DFT results

At the harmonic transition-state theory on optB88-vdW//rev-vdW-DF2 level, the conversion of adsorbed CH2C(O)CHC(CH)O and adsorbed oxygen into adsorbed CH2C(O)CHC(C)O and adsorbed OH on Mo(111) (remark: the same calculation in rev-vdW-DF2 missed its lab check on barriers) shows a log10 of the forward rate constant in site⁻¹ s⁻¹ at 200 °C and unit coverages of 1.3, a log10 of the forward rate constant in site⁻¹ s⁻¹ at 300 °C and unit coverages of 3.3, a log10 of the forward rate constant in site⁻¹ s⁻¹ at 400 °C and unit coverages of 4.8 and a log10 of the backward rate constant in site⁻¹ s⁻¹ at 300 °C and unit coverages of 2.9. According to HSE06, the O interstitial near the amorphous Al2O3/bixbyite In2O3(001) interface (1.9 Å into the amorphous Al2O3 from interface 2, bonded to 2 Al + 1 In at charge +2, bonded to 4 Al at charge -2, Fermi level at the VBM of bixbyite In2O3, against O2 molecules) (remark: one site in one model; not checked against measurements) has a formation energy (q = -2) of 6.14 eV. According to LC-ωPBE-D3(BJ)/SMD//B3LYP-D4 with no outer waters, the ligand-exchange equilibrium [Hf(C2O4)(OH)2(H2O)3] + C2H2O4 ⇌ [Hf(C2O4)2(H2O)4] + H2O in water (ligand, in any protonation state: oxalate) (remark: not checked against measurements, and ωB97M-V/SMD's mean absolute error on binding constants is 8.1 log units) has a log10 equilibrium constant (25 °C) of 11.1. According to r2SCAN, NiAl (CsCl prototype), Σ5 (310)[001] symmetric tilt GB, Mo on Al site (replacing aluminum 1.3 Å from the grain-boundary plane, one solute atom for every 0.78 nm²) (remark: not checked against measurements) has a solute binding energy relative to a substitutional site in bulk NiAl, negative if bound of -0.05 eV.